Simulation summary

The reaction SiH2Cl2(g) + H* → SiH2Cl* + HCl(g) (exchange with a surface group; the two bonds swap partners) at a surface Si atom on H:3C-SiC(001) (2×1 reconstruction) (1.52 nm² supercell) was studied in r2SCAN+rVV10, where its d(Si-Si) of the new bond, product equals 2.37 Å.